{"formula": "ZnSe2C2O6F6", "sg": "#148", "xc": "SevenNet-0+D3(BJ) (machine-learned potential)", "G_VRH [GPa]": 12.73, "Hill-averaged Young's modulus [GPa]": 31.69, "elastic constant C11 [GPa]": 38.17, "elastic constant C12 [GPa]": 10.01, "elastic constant C13 [GPa]": 10.78, "elastic constant C33 [GPa]": 47.69}
{"formula": "ordered HgS0.25Te0.75", "sg": "#160", "xc": "DFT (PBEsol)", "G_VRH [GPa]": 13.60, "Hill-averaged Young's modulus [GPa]": 37.01, "elastic constant C11 [GPa]": 66.76, "elastic constant C12 [GPa]": 33.95, "elastic constant C13 [GPa]": 30.98, "elastic constant C33 [GPa]": 73.88}
{"formula": "Sc5YN6", "sg": "#10", "xc": "DFT (PBEsol)", "G_VRH [GPa]": 154.6, "Hill-averaged Young's modulus [GPa]": 369.7, "Poisson's ratio (Hill)": 0.196, "vL (polycrystal) [km/s]": 9.327, "speed of sound (shear waves, polycrystal) [km/s]": 5.736, "Debye temperature from elastic wave velocities [K]": 829.8}
{"formula": "ordered Sn0.8Ge0.2Se", "sg": "#166", "xc": "MACE-MPA-0 (machine-learned potential)", "G_VRH [GPa]": 21.24, "Hill-averaged Young's modulus [GPa]": 55.77, "elastic constant C11 [GPa]": 76.25, "elastic constant C12 [GPa]": 29.02, "elastic constant C13 [GPa]": 42.52, "elastic constant C33 [GPa]": 67.41}
{"formula": "ZrAu3", "sg": "P63/mmc", "xc": "EAM (force field)", "G_VRH [GPa]": 18.57, "Hill-averaged Young's modulus [GPa]": 53.32, "elastic constant C11 [GPa]": 161.2, "elastic constant C12 [GPa]": 133.5, "elastic constant C13 [GPa]": 112.8, "elastic constant C33 [GPa]": 198.2}
{"formula": "Pb7Se2Te5", "sg": "C2/m", "xc": "MACE-MPA-0 (machine-learned potential)", "G_VRH [GPa]": 20.96, "Hill-averaged Young's modulus [GPa]": 53.44, "Poisson's ratio (Hill)": 0.275, "vL (polycrystal) [km/s]": 2.929, "speed of sound (shear waves, polycrystal) [km/s]": 1.633, "Debye temperature from elastic wave velocities [K]": 167.3}
{"formula": "CaSb2HfO6", "sg": "#146", "xc": "DFT (PBEsol)", "G_VRH [GPa]": 24.26, "Hill-averaged Young's modulus [GPa]": 58.83, "elastic constant C11 [GPa]": 103.8, "elastic constant C12 [GPa]": 49.75, "elastic constant C13 [GPa]": 3.33}
{"formula": "Mo5RuRhAl", "sg": "#25", "xc": "DFT (PBEsol)", "G_VRH [GPa]": 123.5, "Hill-averaged Young's modulus [GPa]": 321.1, "Poisson's ratio (Hill)": 0.300, "vL (polycrystal) [km/s]": 6.563, "speed of sound (shear waves, polycrystal) [km/s]": 3.507, "Debye temperature from elastic wave velocities [K]": 476.2}
{"formula": "NbSiC2", "sg": "#160", "xc": "PET-OMAD-S (machine-learned potential)", "G_VRH [GPa]": 77.50, "Hill-averaged Young's modulus [GPa]": 205.5, "elastic constant C11 [GPa]": 330.4, "elastic constant C12 [GPa]": 103.3, "elastic constant C13 [GPa]": 133.6, "elastic constant C33 [GPa]": 373.5}
{"formula": "BaPd3Ga2", "sg": "#191", "xc": "MACE-MPA-0 (machine-learned potential)", "G_VRH [GPa]": 34.72, "Hill-averaged Young's modulus [GPa]": 90.22, "elastic constant C11 [GPa]": 110.3, "elastic constant C12 [GPa]": 40.11, "elastic constant C13 [GPa]": 62.51, "elastic constant C33 [GPa]": 137.0}
{"formula": "Hf2VNbN4", "sg": "#156", "xc": "MACE-MPA-0 (machine-learned potential)", "G_VRH [GPa]": 142.9, "Hill-averaged Young's modulus [GPa]": 362.0, "elastic constant C11 [GPa]": 471.2, "elastic constant C12 [GPa]": 148.2, "elastic constant C13 [GPa]": 156.7, "elastic constant C33 [GPa]": 460.8}
{"formula": "Ti2CoP", "sg": "#38", "xc": "SevenNet-0 (machine-learned potential)", "G_VRH [GPa]": 47.13, "Hill-averaged Young's modulus [GPa]": 129.9, "Poisson's ratio (Hill)": 0.378, "vL (polycrystal) [km/s]": 6.553, "speed of sound (shear waves, polycrystal) [km/s]": 2.903, "Debye temperature from elastic wave velocities [K]": 406.9}
{"formula": "La2Zn2AsSbO2", "sg": "#99", "xc": "PET-MAD-S 1.6 (machine-learned potential)", "G_VRH [GPa]": 29.50, "Hill-averaged Young's modulus [GPa]": 76.87, "elastic constant C11 [GPa]": 138.4, "elastic constant C12 [GPa]": 35.44, "elastic constant C13 [GPa]": 45.11, "elastic constant C33 [GPa]": 75.95}
{"formula": "Ti3CN2", "sg": "#139", "xc": "PET-OMAD-S (machine-learned potential)", "G_VRH [GPa]": 177.6, "Hill-averaged Young's modulus [GPa]": 436.2, "elastic constant C11 [GPa]": 497.3, "elastic constant C12 [GPa]": 193.1, "elastic constant C13 [GPa]": 118.9, "elastic constant C33 [GPa]": 552.4}
{"formula": "Cu2O3", "sg": "#43", "xc": "PET-OMAD-S (machine-learned potential)", "G_VRH [GPa]": 47.91, "Hill-averaged Young's modulus [GPa]": 124.6, "Poisson's ratio (Hill)": 0.300, "vL (polycrystal) [km/s]": 5.303, "speed of sound (shear waves, polycrystal) [km/s]": 2.832, "Debye temperature from elastic wave velocities [K]": 441.1}
{"formula": "BePbPAs", "sg": "I212121", "xc": "PET-OMAD-S (machine-learned potential)", "G_VRH [GPa]": 33.72, "Hill-averaged Young's modulus [GPa]": 85.80, "Poisson's ratio (Hill)": 0.272, "vL (polycrystal) [km/s]": 4.173, "speed of sound (shear waves, polycrystal) [km/s]": 2.335, "Debye temperature from elastic wave velocities [K]": 277.8}